OH-terminated amorphous SiO₂ (4.1 OH nm⁻²), reaction O-H* + WCl5 → O-WCl4* + HCl at a full inhibitor layer of bis(dimethylamino)dimethylsilane (bound by SiMe2(NMe2)2 + H* → SiC4H12N* + C2H7N; 2.1 per nm²), 1.45 nm² cell by optB88-vdW//r2SCAN+rVV10 (remark: not checked against measurements; an unconfirmed saddle; one patch of a glass that a learned potential made; the slab has a lower form) → transition-state energy (relative to the separated reactants) -0.09 eV, activation barrier (from the adsorbed state) 1.04 eV, shift of the transition-state energy by the inhibitor (inhibited less uninhibited surface, each at its best site) 0.46 eV
a-InGaZnO₄ obtained at a quenching rate of 270 K ps⁻¹, O atom (bonded to 2 In and 2 Zn at 2.05 to 2.13 Å), defect-free, quenched sample 5 by LAK on r2SCAN geometries (remark: such values missed their lab check; a learned potential made the glass) → quadrupole coupling C_Q of ¹⁷O 2.57 MHz
Ru(0001)-p(2×2)-O (θ = 1/4, hcp sites), Sn atom (bonded to 4 N, and to 2 Ru of the surface) of intact adsorbed Sn(NMe2)4, coverage 0.99 per nm² by r2SCAN on r2SCAN+rVV10 geometries (remark: at best metastable, as a reacted form is lower; a bond of the surface opens) → Bader charge of Sn (ground state) 1.69 e, Bader charge of Sn (with the core hole, counting its charge) 1.75 e, adsorbate's gain of Bader electrons with the core hole (which overstates the charge transfer) 0.90
baddeleyite-type HfO₂, rhenium atom occupying a hafnium lattice site (ReHf), net spin 1 μB at charge +2 and 2 μB at charge +1 by DD-r2SCAN (remark: the host also self-traps holes; such values missed their lab check) → emission width at 0 K (hole capture at charge +1) 0.51 eV
Si(111) with one H bonded to every outermost Si atom, etch step (*Si)3SiH + HF(g) + NH3(g) → (*Si)3SiF + H2(g) + NH3(g) (HF replacing H, with NH3 as the proton's relay), 1.15 nm² cell by transition-state theory on ωB97M-V//r2SCAN+rVV10 with a CCSD(T) cluster correction (remark: r2SCAN+rVV10 missed its lab check on barriers) → log10 of the rate constant of crossing the barrier in s⁻¹ (from the adsorbed state, 25 °C) -5.4, log10 of the rate constant of crossing the barrier in s⁻¹ (from the adsorbed state, 250 °C) 1.6, log10 of the rate constant of crossing the barrier in s⁻¹ (from the adsorbed state, 600 °C) 5.2